Calculations on In_Ge or In_Si substitutional defect at the PtSi(110)/Si0.5Ge0.5(111) interface (1.25×10¹⁴ atoms/cm²) with DFT-HSE06 (remark: an idealized interface; the same calculation in r2SCAN failed its lab check) yield a ΔE_seg (Si0.5Ge0.5 bulk → interface) of -1.25 eV, a ΔE_seg (PtSi bulk → interface) of -0.24 eV and a partition energy in PtSi relative to Si0.5Ge0.5 of -1.01 eV.
Calculations on B6As(01-12) [R-3m] with a Ti2AlN(0001) [P6_3/mmc] overlayer with r²SCAN+rVV10 yield a minimum interfacial distance of 2.28 Å and an interface dipole (ID) of 0.60 eV.
Calculations on CuZn(110) on LiNbO3(11−20) (lithium niobate structure) with r²SCAN+rVV10 (remark: this method failed a lab check: a work of adhesion's change between two substrates) yield an interfacial cleavage energy of 0.74 J/m2, a work of adhesion (limited to the metal's work of cohesion) of 0.74 J/m2 and a wetting angle θ of 123 deg.
With r²SCAN+rVV10 with HSE06 band edges, we obtain for the Sn(100) [I4_1/amd]/Ba2In2O5(100) [Ima2] interface (remark: this method failed a lab check: a barrier's change between two metals on one substrate) a φ_Bn of 0.08 eV and a φ_Bp of 2.10 eV.